Computed values

According to DD-PBE0 on HSE06 geometries, the complex formed by Al substituting for Sn and Al substituting for Sn in tetragonal rutile SnO₂ (charge -1, spin 1/2, about Cs symmetry, nucleus: Sn with 6 O at 2.05 to 2.10 Å, 4.69 Å from the atom with the most spin, mean of 2 alike) (remark: the isotropic part lacks core polarization) has an isotropic component of the tin-119 hyperfine tensor of 12.2 MHz and an anisotropic part (A∥ − a)/2 of the ¹¹⁹Sn hyperfine interaction of -1.19 MHz.